Y<sub>2</sub>C<sub>3</sub>N<sub>6</sub> (C2/m), point defect Ru<sub>Y</sub>, 1-in-6 replacement by PET-OMat-S (machine-learned potential) -> substitution energy 8.17 eV
Si (P222<sub>1</sub>), point defect As<sub>Si</sub> (site 7 of 7), 1-in-36 replacement by LDA (remark: doubtful: it includes the strain energy of another functional's geometry) -> substitution energy 0.52 eV
niobium sulfide (NbS) (P3m1), point defect Sc<sub>Nb</sub>, 1-in-18 replacement by HSE06 (remark: doubtful: the cell isn't fully relaxed) -> substitution energy -2.05 eV
TaPd<sub>2</sub> intermetallic (Immm), point defect Pt<sub>Pd</sub>, 1-in-18 replacement by PET-OMat-S (machine-learned potential) -> substitution energy -0.54 eV
Bi2OS2 (Ibam), Sb substituting for Bi, 1 in 12 by r2SCAN -> substitution energy 0.12 eV
CsCl-type RuSi (Pm-3m), In substituting for Ru, 1 in 16 by PBEsol (remark: doubtful: two programs disagree under PBEsol) -> substitution energy 5.17 eV
ordered LaGa<sub>0.5</sub>Al<sub>2.5</sub> (Amm2), point defect Pb<sub>Ga</sub>, 1-in-4 replacement by AM05 (remark: doubtful: it includes the strain energy of another functional's geometry) -> substitution energy 0.74 eV
Ac2PH2Br (P-3m1), Se substituting for Br, 1 in 4 by r2SCAN+D3(BJ)-ATM+SOC -> substitution energy 1.44 eV
Mg<sub>2</sub>PdGa<sub>8</sub> intermetallic (Cmmm), point defect Cd<sub>Ga</sub> (site 1 of 3), 1-in-24 replacement by PET-OMat-S (machine-learned potential) (remark: doubtful: it relaxed to a cell whose proportions differ from the given one's by over 8%) -> substitution energy 0.20 eV
WMn<sub>4</sub>Ru intermetallic (F-43m), point defect Ti<sub>W</sub>, 1-in-4 replacement by PBEsol -> substitution energy -0.42 eV
A15 Ta<sub>3</sub>Sn, point defect Bi<sub>Ta</sub>, 1-in-24 replacement by r2SCAN+SOC (remark: doubtful: it includes the strain energy of another functional's geometry) -> substitution energy 2.04 eV
ZrCu<sub>4</sub>Al intermetallic (F-43m), point defect Sn<sub>Al</sub>, 1-in-4 replacement by SCAN+rVV10 (remark: doubtful: it includes the strain energy of another functional's geometry) -> substitution energy 0.82 eV
AlB2-type MgB<sub>2</sub> (P6/mmm), point defect Zn<sub>Mg</sub>, 1-in-24 replacement by SevenNet-l3i5 (machine-learned potential) -> substitution energy 0.98 eV
tungsten boride (W<sub>2</sub>B) (I4/mcm), point defect Ir<sub>W</sub>, 1-in-16 replacement by r2SCAN -> substitution energy 0.30 eV
NbSe2 (P63/mmc), Lu substituting for Nb (site 2 of 2), 1 in 12 by rVV10 -> substitution energy -0.54 eV
LaCuO3 (R-3c), Re substituting for Cu, 1 in 8 by r2SCAN (remark: doubtful: two programs disagree under PBEsol) -> substitution energy -4.96 eV
scandium cadmium indium oxide (ScCd<sub>3</sub>InO<sub>6</sub>) (R3m), point defect Na<sub>Cd</sub> (site 2 of 3), 1-in-12 replacement by MACE-MPA-0 (machine-learned potential) -> substitution energy 0.18 eV
ordered Hg<sub>0.25</sub>Zn<sub>0.75</sub>Se<sub>0.75</sub>Te<sub>0.25</sub> (P3m1), point defect Bi<sub>Te</sub>, 1-in-4 replacement by HSE06 (remark: doubtful: it includes the strain energy of another functional's geometry) -> substitution energy 1.27 eV
silver zinc aluminum oxide (AgZn<sub>2</sub>AlO<sub>4</sub>) (I-42m), point defect Cl<sub>O</sub>, 1-in-20 replacement by SCAN+rVV10 (remark: doubtful: it includes the strain energy of another functional's geometry) -> substitution energy 2.49 eV
Nb3GaC2 (P63/mmc), Hf substituting for Nb (3-fold site), 1 in 24 by PBEsol -> substitution energy -0.41 eV
ScTlGeBr6 (P312), In substituting for Tl, 1 in 6 by LDA (remark: doubtful: it includes the strain energy of another functional's geometry) -> substitution energy 0.35 eV
CoPt3 (Pm-3m), Al substituting for Co, 1 in 8 by PET-OMat-S (machine-learned potential) -> substitution energy -2.27 eV
CaSnO3 (R-3), Na substituting for Ca, 1 in 8 by AM05 (remark: doubtful: it includes the strain energy of another functional's geometry) -> substitution energy 5.00 eV
Mg4PdAg2 (R-3m), Hg substituting for Ag, 1 in 8 by r2SCAN -> substitution energy -0.29 eV